formula & symmetry & system & method & shear modulus (Hill average) [GPa] & Young's modulus (Hill average) [GPa] & elastic constant C11 [GPa] & elastic constant C12 [GPa] & elastic constant C13 [GPa] & elastic constant C33 [GPa] \\
\hline
MoCu5 & P-62m & on the lattice of MoPd5 & SevenNet-l3i5 (machine-learned potential) & 11.93 & 33.20 & 84.00 & 53.12 & 29.09 & 73.61 \\